DFT results

ordered Ga0.25Al0.75P (P-43m, No. 215), Co-on-Al substitution, an ordered alloy | DFT-r2SCAN (remark: this charge state isn't settled) | shortest Co–P separation, defect charge 0 2.25 angstrom | displacement of Co from the lattice site in charge state 0 0.00 angstrom